DFT results

Crystal	Space group	Case	Method	Remark	Isotropic part of the surface stress tensor (positive for tension) [N/m]
dibismuth tritelluride	C2/m, no. 12	(001)-oriented surface, terminated by 2 Te, with Bi beneath	r²SCAN+rVV10	-	0.2
Ti2MoC3	Pnma, no. 62	(010)-oriented surface, Ti2MoC3-terminated, with Ti2MoC3 beneath	r²SCAN	-	4.4
zinc-blende cadmium monosulfide	F-43m, no. 216	(110)-oriented surface, CdS-terminated, with CdS beneath	r²SCAN	-	0.1
argutite (germanium(IV) oxide)	-	(100)-oriented surface, O-terminated, with Ge beneath	r²SCAN	-	2.4
LaTaON2	Fmmm	(110) surface, ending in ON over La2Ta2N2	r²SCAN	-	0.8
Rh2VSn	I4/mmm	(001) surface, ending in half a plane of Rh over VSn	r²SCAN	-	2.4
K2CuNbS4	Fddd, no. 70	(001)-oriented surface, K-terminated, with 2 S beneath	r²SCAN+rVV10	-	0.1
Ni3ZnB2	C2/m, no. 12	(20-1)-oriented surface, B-terminated, with Ni beneath	r²SCAN	-	2.7
TlPrTe2	R-3m, no. 166	(10-110)-oriented surface, Te-terminated, with TlPr beneath	r²SCAN+rVV10	4f levels left out	0.2
eta-Mn3N2	I4/mmm	(110) surface, ending in Mn3N2 over Mn3N2	r²SCAN	-	2.4
Cu3AsSe2S2	C2	(001) surface, ending in half a plane of Cu over Se	r²SCAN	-	-0.1
La5Sn3	I4/mcm, no. 140	(211)-oriented surface, La-terminated, with La and La beneath	r²SCAN	-	1.2
TaW7	Im-3m, no. 229	(211)-oriented surface, terminated by a half layer of W, with TaW3 beneath	r²SCAN	-	3.6
Ho2Al3Si2	C2/m, no. 12	(001)-oriented surface, terminated by a half layer of Al, with Al and Ho beneath	r²SCAN	-	0.4
NiV2Te2O10	P-1, no. 2	(001)-oriented surface, O-terminated, with O and V beneath	r²SCAN+U	-	0.4
LaRhSn2	Cmcm	(001) surface, ending in LaRhSn2 over LaRhSn2	r²SCAN	-	1.8
Ca2Pt2Ge	C2/c, no. 15	(110)-oriented surface, Ca-terminated, with Pt beneath	r²SCAN	-	1.5
KLi2BO3	Pnma, no. 62	(100)-oriented surface, K-terminated, with O beneath	r²SCAN	-	-0.3
SrLaGa3	Cmcm, no. 63	(130)-oriented surface, Ga-terminated, with Ga and La beneath	r²SCAN	-	-0.2
Sc2RhB6	Pbam	(041) surface, ending in B over RhB2	r²SCAN	-	2.6
InGeTe2	R-3m, no. 166	(10-11)-oriented surface, terminated by a half layer of Ge, with Te beneath	r²SCAN+rVV10	-	0.7
D03 Fe3Ge	-	(100)-oriented surface, terminated by a half layer of Fe, with FeGe beneath	r²SCAN	-	1.4
HfTi2N	Cmmm, no. 65	(010)-oriented surface, Ti-terminated, with HfN beneath	r²SCAN	-	1.0
antimony(V) fluoride	C2/c, no. 15	(100)-oriented surface, F-terminated, with F and SbF beneath	r²SCAN+rVV10	-	0.0